| Formula | Symmetry | Case | Method | Result |
|---|---|---|---|---|
| CoAg2CuSn4 | P3m1 | - | AM05 | density of electronic states g(E) within roughly 0.2 eV on either side of the Fermi level 0.432 states/eV per atom |
| Ga2Al2N3P | Cm | +2% uniaxial strain along [001] | AM05 | density of electronic states g(E) within roughly 0.2 eV on either side of the Fermi level 0.040 states/eV per atom |
| Mo3Fe | Pm-3n | - | HISS | density of electronic states g(E) within roughly 0.2 eV on either side of the Fermi level 0.467 states/eV per atom; G_Hill 103.2 GPa; Young's modulus (Voigt–Reuss–Hill average) 272.7 GPa; elastic constant C11 508.5 GPa; elastic constant C12 127.3 GPa; elastic constant C44 66.71 GPa |
| UCuSn | P6_3/mmc | +2% equibiaxial strain in (0001) | PBEsol+SOC | density of electronic states g(E) within roughly 0.2 eV on either side of the Fermi level 1.535 states/eV per atom; largest atomic spin magnetic moment 2.199 μ_B; highest atom-resolved orbital moment mL in absolute value 1.041 μ_B |